Calculated properties

When a Sb substitutional on Hf (SbHf) in NaLaHf₂O₆ (space group Imm2, No. 44) (1 in 8) is calculated with r2SCAN+D3(BJ)-ATM (remark: doubtful: it includes the strain energy of another functional's geometry), the substitution energy E_sub is 8.18 eV.

We ran HSE06 on a Bi substitutional on Sc (BiSc) in Sc₄ZrN₄ (space group I4/m, No. 87) (1 in 16) and found that its substitution energy E_sub is 6.94 eV.

When an Ag substitutional on Si (AgSi) in Fe₅B₂Si (space group I4/mcm, No. 140) (1 in 4) is calculated with MACE-MPA-0 (machine-learned potential), the substitution energy E_sub is 3.92 eV.

When a Si substitutional on Ni (SiNi) (site 2 of 2) in CaNi₄O₈ (space group R3̄m, No. 166) (1 in 8) is calculated with BEEF-vdW, the substitution energy E_sub is -5.47 eV.

We ran MACE-MPA-0 (machine-learned potential) on a Si substitutional on Sb (SiSb) in Gd₃Cu₃Sb₄ (space group I4̄3d, No. 220) (1 in 16) and found that its substitution energy E_sub is 0.97 eV.

When a Ca substitutional on Y (CaY) in Y₂Mo₂O₇ pyrochlore (1 in 8) is calculated with BEEF-vdW (remark: doubtful: it includes the strain energy of another functional's geometry), the substitution energy E_sub is 0.91 eV.

When a Sb substitutional on Si (SbSi) (site 4 of 4) in Co₅Ni₃Si₄ (space group Pm, No. 6) (1 in 8) is calculated with r²SCAN, the substitution energy E_sub is 2.31 eV.

We ran TM on a P substitutional on S (PS) in ZrS (space group P4/nmm, No. 129) (1 in 16) (remark: doubtful: it includes the strain energy of another functional's geometry) and found that its substitution energy E_sub is 0.49 eV.

We ran r2SCAN+SOC on a Te substitutional on Sn (TeSn) in chalcopyrite CdSnAs₂ (1 in 8) (remark: doubtful: it includes the strain energy of another functional's geometry) and found that its substitution energy E_sub is 2.11 eV.

When a Li substitutional on Mg (LiMg) in SrMg₄Y₃ (space group P4/mmm, No. 123) (1 in 16) is calculated with PBEsol, the substitution energy E_sub is 0.42 eV.

We ran optPBE-vdW on a Li substitutional on Zn (LiZn) in HfPdZn₄ (space group P6/mmm, No. 191) (1 in 24) (remark: doubtful: it includes the strain energy of another functional's geometry) and found that its substitution energy E_sub is 0.01 eV.

We ran HSE06+D3(BJ) on Cl substituting for S (site 2 of 2) in Hf3TiS4Se4 (space group P-3m1) (1 in 12) (remark: doubtful: it includes the strain energy of another functional's geometry) and found that its substitution energy E_sub is 0.28 eV.

We ran HSE06 on a Si substitutional on In (SiIn) in InPS₂Se₂ (space group P1, No. 1) (1 in 6) (remark: doubtful: it includes the strain energy of another functional's geometry) and found that its substitution energy E_sub is 1.93 eV.

When a Sb substitutional on Si (SbSi) in andalusite (Al₂SiO₅) (1 in 4) is calculated with MS2 (remark: doubtful: it includes the strain energy of another functional's geometry), the substitution energy E_sub is 6.95 eV.

We ran r2SCAN+D3(BJ) on an In substitutional on Si (InSi) (site 4 of 7) in GeSi₇C₇Sn (space group P3m1, No. 156) (1 in 21) and found that its substitution energy E_sub is 0.04 eV.

When Cl substituting for S in Ag2Bi2O2SSe (space group P4mm) (1 in 4) is calculated with r2SCAN+D3(BJ)-ATM, the substitution energy E_sub is 0.11 eV.